Calculated properties

r2SCAN meta-GGA gives Au3 Ge1 Sr1 (P4/nmm, No. 129) a bulk modulus B0 of 80 GPa. r2SCAN meta-GGA predicts that the (111) facet of Al16 Fe7 Ti6 (Fm-3m, No. 225) has a specific surface energy of 1.94 J/m2. r2SCAN meta-GGA gives the (100) facet of Ga2 Na1 Pt4 (P42/mnm, No. 136) a specific surface energy of 1.30 J/m2. r2SCAN meta-GGA predicts that Ca3 Ga3 Si2 (Cmcm, No. 63) has a mass per unit volume of 3.53 g/cm³, an E_compound − E_competing phases of 39 meV per atom, a cohesive energy of the solid of 3.56 eV/atom and a D(EF) of 0.31 per eV per atom. r2SCAN meta-GGA gives Co3 Ni13 (Amm2, No. 38) an elastic shear modulus of 86 GPa and an elastic modulus (E) of 229 GPa. DFT (PBEsol) gives Ge3TeSe2 (P-3m1) a net magnetic moment μ of 0.00 μ_B/atom. an optimally tuned hybrid (PBE-based) predicts that SiN2 (Pa-3) has an offset of the lowest direct gap above the band gap, calculated with the optimally tuned hybrid of 0.60 eV, an optimally tuned short-range exact-exchange fraction of 26.2 % and a spread of the Wannier function used for tuning of 1.42 Å². r2SCAN+rVV10 gives As1 Hg1 Sb1 Sn1 (Cc, No. 9) a bulk modulus B0 of 51 GPa. r2SCAN meta-GGA gives the (021) facet of KTO (Pnma, No. 62) a specific surface energy of 0.10 J/m2. r2SCAN meta-GGA gives F6 Gd1 Hg1 Na1 (P3, No. 143) a ΔEf of -3.18 eV/atom. r2SCAN meta-GGA gives the (010) facet of Cu3 Y2 (Cmcm, No. 63) a ΔE_H2O* (r2SCAN) of -0.90 eV, a ΔE_NH3* (r2SCAN) of -0.95 eV and an E_ads(H2O) − E_ads(NH3) (r2SCAN) of 0.043 eV. r2SCAN (on a learned potential's structures, which DFT didn't relax again where its forces were small, with any size correction from that potential's own relaxations) gives ZnSn(BO3)2 (R-3) an Em (Cu_i, lowest-barrier path) of 0.538 eV.